SevenNet-0 (machine-learned potential) run on Mg₂SnSiN₄ (Pc) finished: volume = 12.6 Å³/atom
r2SCAN+D4 run on Cd₃ZnHgSeTe₄ (C222) (remark: doubtful: it includes the strain energy of another functional's geometry) finished: formation energy = -0.50 eV/atom
WC run on fluorite-type NiSi₂, neutral Siᵢ, 24-atom host supercell finished: density of states within about 0.4 eV of the Fermi level = 0.329 states/eV per atom
PET-MAD-S 1.6 (machine-learned potential) run on Pt₂CuAl₆ (P3̄m1) finished: lowest optical phonon at the zone centre (negative if imaginary) = 68.59 cm⁻¹
PBE+rVV10L run on C49 HfSi₂, Ge_Si (next to 4 Hf and 4 Si), 25% Ge-doped finished: density of states within about 0.4 eV of the Fermi level = 0.260 states/eV per atom
DFT-r2SCAN run on Si2GeO6 (C222) (remark: doubtful: the cell and its end members may not have kept one structure) finished: energy of mixing from SiO2 and GeO2 in the P6222 structure = 3.659 meV/atom
vdW-DF-cx run on Sc6MgCdC2 (Fm-3m) finished: formation energy = -0.46 eV/atom
DFT (LDA) run on Y₃Sc₃FeP₂ (Amm2) finished: density of states within about 0.4 eV of the Fermi level = 0.987 states/eV per atom
DFT (LDA) run on GeSi₂C₂Sn (P3m1), neutral V_Si (next to 4 Ge), 36 atoms per supercell, pure elements as reference (remark: doubtful: it includes the strain energy of another functional's geometry) finished: formation energy = -0.77 eV
DFT-PBEsol run on CuAl₇ (Pmmm) finished: lattice constant a = 2.816 Å, lattice constant b = 3.891 Å, lattice constant c = 11.30 Å, density = 3.386 g/cm³, mean distance to the nearest neighbour = 2.737 Å, shortest distance between two atoms = 2.630 Å
PET-OMat-S (machine-learned potential) run on WC-type ZrS finished: formation energy = -1.65 eV/atom
r2SCAN+D3(BJ)-ATM run on MgTiO₃, neutral V_O in a sheet, 30 atoms per supercell, pure elements as reference (remark: doubtful: it includes the strain energy of another functional's geometry) finished: formation energy = 6.31 eV
EAM (force field) run on CoFe (Cmmm), (010) surface, 4.0 Å thick finished: surface energy = 1.80 J/m2
PET-MAD-S 1.6 (machine-learned potential) run on Hf₂Zr₂C₃N (R3m), neutral V_C (next to 3 Hf and 3 Zr), 32 atoms per supercell, pure elements as reference finished: formation energy = 1.81 eV
DFT-PBEsol run on HfTi₃O₈ (Immm) finished: volume = 10.8 Å³/atom
DFT-PBE run on ZnO (R3m), neutral Liᵢ, 32-atom supercell at +1% (111) epitaxial strain finished: calculated widest gap near the Fermi level = 0.602 eV, calculated gap between filled and empty levels = 0.000 eV; vs expt.: undoped ZnO (hexagonal, P63mc): band gap 3.3 eV
WC run on Hg, (001)-oriented film, roughly 8 Å in thickness, outermost Hg sites occupied by Li finished: work function = 3.09 eV
DFT (LDA) run on SnSi₇Ge₈ (F4̄3m) finished: mean electron effective mass = 0.27 m_e
PBE0@PBE run on YNbO₄ (P2/c), (001) surface, 10.6 Å thick finished: electron affinity = 2.60 eV
DFT-PBEsol run on Fe₂Co₂PtNi (Amm2), (010) surface, 7.3 Å thick finished: net magnetic moment = 1.67 μB/atom
DFT-r2SCAN run on GaAl5P6 (Cm), neutral Al vacancy (site 3 of 5), 36-atom cell, from the pure elements finished: formation energy = 5.42 eV
BLYP run on Mo (Im-3m), (111) surface, 9.9 Å film finished: work function = 3.27 eV; vs expt.: work function 4.3 eV (single crystal, (111) face, thermionic emission)
DFT-PBEsol run on CrSe (P6₃/mmc), (112̄0) surface, 7.4 Å thick (remark: not the ground state) finished: density of states within about 0.4 eV of the Fermi level = 0.732 states/eV per atom, spin polarisation near the Fermi level = 34.18 %, largest spin moment on one atom = 3.256 μB
DFT-r2SCAN run on HfSSe (Cm), neutral V_Hf (next to 3 S and 3 Se), 27 atoms per supercell, pure elements as reference (remark: doubtful: it includes the strain energy of another functional's geometry) finished: formation energy = 6.97 eV
DFT (LDA) run on Cd2Mg2S3Se (Pmm2), Bi substituting for Mg (next to 4 S), 25% Bi finished: calculated gap between filled and empty levels = 0.000 eV
DFT-HSE06 run on MgFeClI₃, two-dimensional (2D) nanosheet (remark: doubtful) finished: calculated band gap = 2.58 eV
DFT-PBE run on full-Heusler FeCo₂Ge, (110) surface, 6.1 Å thick finished: surface energy = 1.67 J/m2
DFT-HSE06 run on Ge₄H, two-dimensional (2D) nanosheet, H → Cl in the outermost H layer finished: ionization energy = 6.29 eV
PBEsol+D3(BJ) run on BiSbTe₃ (R3m), two-dimensional (2D) nanosheet, 3L (remark: doubtful: it includes the strain energy of another functional's geometry) finished: cleavage energy = 0.73 J/m2
PET-OMat-S (machine-learned potential) run on Sn₂SiGe (Imm2) finished: shear modulus (Hill average) = 31.49 GPa, Young's modulus (Hill average) = 77.93 GPa, highest zone-centre vibration of the computed cell = 339.4 cm⁻¹, energy of mixing from SnGe and SnSi in the Imm2 structure = 1.987 meV/atom, Poisson's ratio (Hill average) = 0.238, Vickers hardness (empirical estimate) = 4.754 GPa
DFT (LDA) run on In₂O₃ (C2/m), (100) surface, 6.4 Å thick (remark: doubtful: it includes the strain energy of another functional's geometry) finished: surface energy = 0.85 J/m2
DFT-PBEsol run on hexagonal TiB₂, neutral V_Ti, 24-atom cell, Ti-rich growth conditions finished: formation energy = 5.94 eV